Simulation summary

With PBEsol+DMFT, we obtain for RhPt₄Al₅ (space group P4/mmm) a largest local d moment surviving at long times in the paramagnet of 0.096 μB, a highest instantaneous on-site magnetic moment of the d electrons of 1.101 μB and a quasiparticle mass renormalisation of 1.035.

With PBEsol+DMFT, we obtain for NiPtGeO₆ (space group Cm) a largest local d moment surviving at long times in the paramagnet of 0.000 μB and a highest instantaneous on-site magnetic moment of the d electrons of 1.202 μB.

Calculations on B11 TiAg (+0.8% uniaxial strain along [110]) with PBEsol+DMFT yield a largest local d moment surviving at long times in the paramagnet of 0.071 μB, a highest instantaneous on-site magnetic moment of the d electrons of 1.673 μB and a quasiparticle mass renormalisation of 1.130.

Calculations on Ni4In5Sn3 (space group P-43m) with PBEsol+DMFT yield a largest local d moment surviving at long times in the paramagnet of 0.030 μB, a highest instantaneous on-site magnetic moment of the d electrons of 0.948 μB and a quasiparticle mass renormalisation of 1.119.

With PBEsol+DMFT, we obtain for CoPdSi₂ (space group Pmc2₁) a largest local d moment surviving at long times in the paramagnet of 0.089 μB, a highest instantaneous on-site magnetic moment of the d electrons of 1.315 μB and a quasiparticle mass renormalisation of 1.204.

Calculations on PdZnSb₂ (space group P3̄m1) with PBEsol+DMFT yield a largest local d moment surviving at long times in the paramagnet of 0.023 μB, a highest instantaneous on-site magnetic moment of the d electrons of 0.718 μB and a quasiparticle mass renormalisation of 1.007.

With PBEsol+DMFT, we obtain for LaCoNiP2 (space group I-4m2) (+2% biaxial strain in the (001) plane, other dimensions held) a largest local d moment surviving at long times in the paramagnet of 0.468 μB, a highest instantaneous on-site magnetic moment of the d electrons of 1.454 μB and a quasiparticle mass renormalisation of 1.449.

With PBEsol+DMFT, we obtain for HfZrNi₄Al₂ (space group P6̄m2) a largest local d moment surviving at long times in the paramagnet of 0.045 μB, a highest instantaneous on-site magnetic moment of the d electrons of 1.011 μB and a quasiparticle mass renormalisation of 1.106.

With PBEsol+DMFT, we obtain for MAX-phase Nb₂GaC (-0.75% biaxial strain in the (0001) plane) a largest local d moment surviving at long times in the paramagnet of 0.054 μB, a highest instantaneous on-site magnetic moment of the d electrons of 1.693 μB and a quasiparticle mass renormalisation of 1.084.

Calculations on Sr2MnSnO6 (space group I4/m) (+2.4% biaxial strain in the (001) plane, other dimensions held) with PBEsol+DMFT yield a largest local d moment surviving at long times in the paramagnet of 3.007 μB and a highest instantaneous on-site magnetic moment of the d electrons of 3.204 μB.

Calculations on Hf₂TiCN (space group R3m) with PBEsol+DMFT yield a largest local d moment surviving at long times in the paramagnet of 0.184 μB, a highest instantaneous on-site magnetic moment of the d electrons of 1.537 μB and a quasiparticle mass renormalisation of 1.113.

Calculations on MoVSe4 (space group P-6m2) with PBEsol+DMFT yield a largest local d moment surviving at long times in the paramagnet of 0.584 μB, a highest instantaneous on-site magnetic moment of the d electrons of 1.865 μB and a quasiparticle mass renormalisation of 1.588.